Calculated properties

Within r2SCAN+rVV10, Si(110), with one H on each top Si atom, after adsorbing 1.6 H per nm² (1.25 nm² cell) (remark: a rebuilt layer, which a real surface needn't reach; from a provisional projection) is found to have an arithmetic mean of the H-Si ICOHP over added H atoms bonded to 1 Si of -6.12 eV and an ICOBI_avg (H–Si) for added H with 1 H–Si bonds of 0.92.